Calculated properties

Q: What does ωB97M-V//ωB97X-D3(BJ) give for gaseous NiHF (name: fluorohydridonickel) (remark: not a one-electron transition, so may not be a spectrum's first strong band)?
A: The Ni 3d contribution to the orbital from which the electron is removed in vertical ionisation is 80 %, the F 2p contribution to the orbital from which the electron is removed in vertical ionisation is 19 % and the root-mean-square radius of the orbital emptied on vertical ionisation is 0.9 Å.

Q: What does B3LYP-D4/C-PCM with no outer waters give for [Co(H₂NSO₃)(H₂O)₅]⁺(aq) (octahedral, quartet, ligand bound by 1 amide N; ligand, in any protonation state: sulfamate)?
A: The O–H bond length of the H with the most positive partial charge is 0.971 Å, the E_ZPE is 434.9 kJ mol⁻¹ and the ligancy of Co is 6.

Task: estimate the DD-PBE0 + transition-state theory with r2SCAN prefactors result for H interstitial in amorphous InGaZnO₄ (cooling rate 270 K/ps) (realization no. 4 of the 168-atom cell) (remark: a learned potential made the glass; the activation energy is too high, to judge by measurements; the highest saddle's energy is only estimated).
Answer: log10 D (cm²/s) at 100 °C, E_F at the CBM, with trapping in charge state -1 -23.4, log10 D (cm²/s) at 200 °C, E_F at the CBM, with trapping in charge state -1 -18.6, log10 D (cm²/s) at 300 °C, E_F at the CBM, with trapping in charge state -1 -15.6 and log10 D (cm²/s) at 400 °C, E_F at the CBM, with trapping in charge state -1 -13.4

Task: estimate the DFT-PBEsol result for the Si atom adsorbed on the mixed Si–Ti termination of FeB-type TiSi(001) (unreconstructed surface, lowest-energy termination) (remark: the same calculation in r2SCAN missed its lab check on pure metals' adatoms; this ideal face wouldn't be stable in equilibrium).
Answer: migration barrier along [010] 0.97 eV and migration barrier perpendicular to [010] 1.77 eV

Q: What does HISS give for an indium monovacancy in zinc blende indium phosphide (F4̄3m, cubic) (spin state with total moment 1 μB for defect charge -2 and 0 μB for defect charge -3) (remark: such values missed their lab check)?
A: The E_opt (vertical), electron photoionization to the conduction band from charge -3 is 0.89 eV, the vertical emission energy for radiative capture of a hole by the defect in charge state -3 is 0.84 eV and the vertical optical transition energy for hole ionization at q = -2 is 1.72 eV.

Q: What does DFT-r2SCAN give for an O atom (bonded to 4 In; 2.97 Å from the defect) at an O vacancy (charge 0; the missing O was bonded to 1 In and 2 Ga; nearest metals Ga at 2.0 Å, In at 2.0 Å, Ga at 2.7 Å, Ga at 3.2 Å and In at 3.5 Å) in amorphous indium-gallium oxide (3:1 In:Ga) (remark: such values missed their lab check; a learned potential made the glass)?
A: The C_Q (e²qQ/h) of ¹⁷O is 3.20 MHz and the asymmetry parameter of the nuclear quadrupole interaction is 0.65.

Q: What does ωB97M-V/SMD//B3LYP-D4 give for the reaction in water of the NH₂O⁻ anion with the silicon nitride model compound Si(OH)₃-NHSiH₃ to break the Si–N bond (3 additional explicit water molecules, 1 M etchant, associative mechanism) (remark: this method missed its lab check; in ωB97M-V/SMD it lies below a neighboring minimum, so is no barrier from that side)?
A: The ΔG(TS3, Si–N cleavage + H transfer) vs. separated reactants at 25 °C is 26.9 kJ mol⁻¹.

Q: What does rev-vdW-DF2//r2SCAN+rVV10 give for the etch step (*Ge)(*Si)GeCl2 + HCl(g) → (*Si)GeCl3 + *GeH (HCl breaking the Ge-Ge back bond; once the site has reacted with 1 Cl2) on (100) surface of Si₀.₅Ge₀.₅ in the 2×1 reconstruction with one Cl at each end of every dimer (at the Ge that starts bonded to Cl at 2.18, Cl at 2.27, Si at 2.44 and Ge at 2.52 Å, whose 2.52 Å bond breaks, 1.22 nm² cell) (remark: r2SCAN+rVV10 missed its lab check on barriers; includes the strain of a crowded layer; one random arrangement of the alloy)?
A: The activation barrier relative to the adsorbed reactants is 1.31 eV, the barrier height relative to the separated reactants is 1.15 eV, the reverse barrier is 1.33 eV and the overall barrier height (largest energy of any state relative to any preceding state) is 1.31 eV.

Task: estimate the rev-vdW-DF2 result for the Ta(CH₃O)₂N adsorbate on an ε-TaN(101̄1) slab with N termination (remark: this method missed its lab check).
Answer: energy of formation from Ta(s), CH₄(g), H₂O(g), NH₃(g) and H₂(g) -2.96 eV

Q: What does transition-state theory on r2SCAN+rVV10 give for the reaction MoO2Cl2 → MoOCl2* + O* at a full inhibitor layer of butanal (bound by butanal → C4H7O* + ½ H2; 5.9 per nm²) on Mo (110), bare (surface cell area 1.54 nm², p = 10 Pa) (remark: not checked against measurements; from a constrained structure, not a true saddle; the adsorbed precursor is ionized, so this holds only at about one per cell; the rate leaves out the wait in a deeper state, so may be far too fast; the top may be a constrained point on the way into the layer; with estimated vibrations)?
A: The log10 of the pre-exponential factor for the reaction from the adsorbed state in s⁻¹ at 400 °C is 11.8 and the log k (base 10, k in s⁻¹) for the surface reaction from the adsorbed state at 400 °C is 2.6.

Q: What does DD-RSH-CAM give for gallium replacing zirconium in tetragonal zirconia?
A: The nearest-neighbor Ga-O distance (charge state +1) is 1.86 Å, the off-center distance of the Ga dopant, charge state +1 is 0.47 Å, the nearest-neighbor Ga-O distance (charge state -1) is 1.90 Å, the off-center distance of the Ga dopant, charge state -1 is 0.00 Å, the nearest-neighbor Ga-O distance (charge state -3) is 2.41 Å and the off-center distance of the Ga dopant, charge state -3 is 0.00 Å.

Task: estimate the r2SCAN-D4//PBE0-D3(BJ) result for the gas-phase reaction InH2(NEt2) → InH(NEt2) + H (remark: not checked against measurements).
Answer: bond dissociation enthalpy at 298 K 286.8 kJ mol⁻¹

Task: estimate the DD-RSH-CAM result for argon at an interstitial site in cubic diamond (carbon).
Answer: nearest-neighbor Ar-C distance (charge state +2) 1.60 Å, nearest-neighbor Ar-C distance (charge state +1) 1.50 Å and nearest-neighbor Ar-C distance (charge state 0) 1.46 Å

Q: What does r2SCAN+rVV10//rev-vdW-DF2 give for the reaction C6H6* → cyclo[CCHCHCHCHCH]* + H* on Rh(211) (remark: not checked against measurements; the slab's lower magnetic state isn't used)?
A: The reaction energy with each species adsorbed separately is 0.06 eV.

Q: What does LC-ωPBE-D3(BJ)/SMD//B3LYP-D4 give for aqueous-phase Ge–H scission of GeH₃-H by HF (1 M etchant, +3 explicit H2O, direct reaction, no adduct formed) (remark: this method missed its lab check)?
A: The reactant-complex free energy at 25 °C, referenced to the free reactants is 24.8 kJ mol⁻¹, the relative Gibbs free energy of the TS for Ge–F formation, Ge–H cleavage and 4 H transfers at 25 °C (separated reactants = 0) is 144.8 kJ mol⁻¹ and the relative free energy of the product complex (PC) at 25 °C, with the sum of the isolated reactants set to zero is 20.9 kJ mol⁻¹.

Task: estimate the optB88-vdW//rev-vdW-DF2 result for breakdown of CHCCHCHCCHO already adsorbed on tungsten (110) into CHCCHCHC* and HCO* (remark: not checked against measurements).
Answer: reaction energy with each species adsorbed separately -0.38 eV

Q: What does PBE0-D3(BJ)/SMD//B3LYP-D4 give for Ge–H bond rupture by H2O attack on the Ge model cluster Ge(GeH₃)₂F–H in liquid water (associative route in pure H₂O, 3 explicit waters in addition to the reactants) (remark: this method missed its lab check)?
A: The reactant-complex free energy at 25 °C, referenced to the free reactants is 21.8 kJ mol⁻¹, the Gibbs energy of the addition intermediate at 25 °C measured from the isolated reactants is 22.0 kJ mol⁻¹, the G(TS2) − G(separated reactants) for Ge–H cleavage with 4 H transfers at 25 °C is 126.6 kJ mol⁻¹ and the relative free energy of the product complex (PC) at 25 °C, with the sum of the isolated reactants set to zero is 4.6 kJ mol⁻¹.

Q: What does harmonic transition-state theory on rev-vdW-DF2 give for CH₃N(C)CHCN(CH₂)CH₃* + O* -> CH₃N(C)CHCN(CH)CH₃* + OH* on Co (0001) (remark: this method missed its lab check on barriers)?
A: The log₁₀(k_1/s⁻¹), forward step, per site with θ = 1 for each adsorbed reactant, T = 200 °C is 3.2, the log₁₀(k_1/s⁻¹), forward step, per site with θ = 1 for each adsorbed reactant, T = 300 °C is 4.9, the log₁₀(k_1/s⁻¹), forward step, per site with θ = 1 for each adsorbed reactant, T = 400 °C is 6.2 and the log10 of the reverse rate coefficient in s⁻¹ per surface site at 300 °C, for unit coverages of the reacting species is 5.2.

Task: estimate the DD-RSH-CAM result for Zn on Mg's site in MgO (Fm-3m) (remark: the host's gap may be too wide).
Answer: donor level (+/0) above E_v 1.14 eV and donor level (+/0) below E_c 7.39 eV

Q: What does PBEsol on r2SCAN+rVV10 geometries give for a wurtzite Al₀.₆₇Sc₀.₃₃N(0001) capacitor with short-circuited Ta(111) electrodes (8 cation planes thick, ordered alloy with zigzag chains of the rarer cation, bcc Ta strained to fit the film, single domain) (remark: not checked against measurements; the electrode is strained by up to 5.3%; an electrode reconstructed; an interface reacted)?
A: The out-of-plane electric field in the film (negative when opposite to the polarization) is -2.5 MV/cm.

Q: What does r2SCAN-D4//ωB97X-D3(BJ) give for the gas-phase ion-pair formation e⁻ + SiH(NHtBu) → SiH⁻ + NHtBu⁺ (rearranged) + e⁻ (remark: not checked against measurements)?
A: The thermochemical reaction threshold ΔE(0 K) is 7.71 eV.

Task: estimate the DFT-HSE06 result for interstitial H in amorphous In-Ga-Zn-O with an In:Ga:Zn atomic ratio of 5:1:6 (Fermi energy at E_C, chemical potential set by ½H₂) (remark: a learned potential made the glass; not checked against measurements).
Answer: standard deviation of the defect formation energy across sites (q = +1) 0.18 eV and RMS deviation of the formation energy from its site average (q = -1, q = -1 limited to hydride configurations) 0.29 eV

Q: What does PBE0-D3(BJ)//ωB97X-D3(BJ) give for the electron-induced cleavage of a free YCl₃(NH₃) molecule into neutral YCl₃, the NH₃⁺ fragment ion and 2 outgoing electrons (remark: not checked against measurements)?
A: The thermochemical reaction threshold ΔE(0 K) is 11.48 eV.

Task: estimate the CCSD(T)//ωB97X-D3(BJ) result for the gas-phase dissociation SnOCl → SnCl + O (remark: not checked against measurements).
Answer: bond dissociation energy at 0 K 3.34 eV